Computed values

According to r2SCAN, tetragonal Lu5Sn3O in No. 140 has a nearest neighbours (Lu–O) of 2.17 Å and a nearest neighbours (Lu–Sn) of 3.05 Å. At the r2SCAN level, cubic SrCa12Ag6 in No. 204 shows a nearest neighbours (Ag–Ag) of 2.72 Å, a nearest neighbours (Ca–Ag) of 2.96 Å and a nearest neighbours (Sr–Ca) of 3.90 Å. At the r2SCAN level, orthorhombic Hf3AlC in No. 63 shows a nearest neighbours (Hf–C) of 2.26 Å and a nearest neighbours (Hf–Al) of 2.88 Å. According to r2SCAN+rVV10, LiTlCeBr6 in P-31c has a nearest neighbours (Li–Br) of 2.74 Å, a nearest neighbours (Ce–Br) of 2.79 Å and a nearest neighbours (Tl–Br) of 3.22 Å. At the r2SCAN level, monoclinic Ta2V3B2 in No. 12 shows a nearest neighbours (B–B) of 1.86 Å, a nearest neighbours (V–B) of 2.24 Å and a nearest neighbours (Ta–B) of 2.41 Å. At the r2SCAN level, Hf3AuIn2 in P4/mmm shows a nearest neighbours (Hf–Au) of 2.95 Å, a nearest neighbours (Hf–Hf) of 3.10 Å and a nearest neighbours (In–In) of 3.10 Å. According to r2SCAN, V2Mn in Cmcm has a nearest neighbours (V–Mn) of 2.51 Å and a nearest neighbours (V–V) of 2.51 Å. At the r2SCAN level, L21 TbCu2In shows a nearest neighbours (Cu–In) of 2.85 Å and a nearest neighbours (Tb–Cu) of 2.85 Å. At the r2SCAN level, La2Fe2In in P4/mbm shows a nearest neighbours (Fe–Fe) of 2.32 Å, a nearest neighbours (Fe–In) of 3.00 Å and a nearest neighbours (La–Fe) of 3.08 Å. At the r2SCAN level, Zn3Ga2Sn in C2/m shows a nearest neighbours (Zn–Ga) of 2.62 Å, a nearest neighbours (Zn–Zn) of 2.68 Å and a nearest neighbours (Ga–Sn) of 2.91 Å. According to r2SCAN+rVV10, orthorhombic Sc4SiBr6 in No. 55 has a nearest neighbours (Sc–Si) of 2.55 Å and a nearest neighbours (Sc–Br) of 2.73 Å. According to r2SCAN, orthorhombic Rh2PtSn2 in No. 36 has a nearest neighbours (Rh–Sn) of 2.63 Å and a nearest neighbours (Pt–Sn) of 2.68 Å. According to r2SCAN, LaCu4As2 in P42/mnm has a nearest neighbours (Cu–As) of 2.48 Å and a nearest neighbours (La–As) of 3.04 Å. At the r2SCAN level, rhombohedral Y3Pd2Al7 in No. 166 shows a nearest neighbours (Pd–Al) of 2.57 Å, a nearest neighbours (Al–Al) of 2.70 Å, a nearest neighbours (Y–Pd) of 3.17 Å and a nearest neighbours (Y–Al) of 3.22 Å. At the r2SCAN+rVV10 level, C7H5ClO3 in P21/c shows a nearest neighbours (H–O) of 0.99 Å, a nearest neighbours (C–H) of 1.08 Å, a nearest neighbours (C–O) of 1.25 Å, a nearest neighbours (C–C) of 1.38 Å and a nearest neighbours (C–Cl) of 1.73 Å. At the r2SCAN level, Rb4KReO6 in C2/m shows a nearest neighbours (Re–O) of 1.89 Å, a nearest neighbours (K–O) of 2.61 Å and a nearest neighbours (Rb–O) of 2.72 Å.